Simulation summary

Q: What does transition-state theory on rev-vdW-DF2//r2SCAN+rVV10 (no better than guessing on published processes) give for the initial uptake of TaCl5 with no inhibitor on Ru(0001) (clean) vs. a-SiO2 (4.1 OH nm⁻²) (p_precursor = 10 Pa) (remark: this method missed its lab check on sticking probabilities; first steps on ideal surfaces, not a film's selectivity; one patch of a glass that a learned potential made; the slab has a lower form; this approach missed its lab check on selectivity; uptake on Ru(0001) may be too high)?
A: The base-10 logarithm of the uptake rate on Ru(0001) relative to SiO2 at 250 °C is 0.4, the base-10 logarithm of the uptake rate on Ru(0001) relative to SiO2 at 400 °C is 0.8 and the base-10 logarithm of the uptake rate on Ru(0001) relative to SiO2 at 550 °C is 1.0.